Simulation summary

We ran r2SCAN meta-GGA on RuNi7Ge4 [P-3m1] and found that its volume is 11.8 A^3/atom.